Q: What does r2SCAN+rVV10 give for GeTe2 (space group C2/c)?
A: The ΔEf is 0.01 eV/atom.

Task: estimate the DFT (r2SCAN) result for GdCoH3 (gadolinium cobalt hydride) (space group Cmcm).
Answer: ΔEf -0.51 eV/atom

Task: estimate the DFT (r2SCAN) result for CoPd4Pt intermetallic (space group C2/m).
Answer: ΔEf -0.04 eV/atom

Q: What does r2SCAN+rVV10 give for PbGaBrCl2 (space group P21/m)?
A: The ΔEf is -1.01 eV/atom.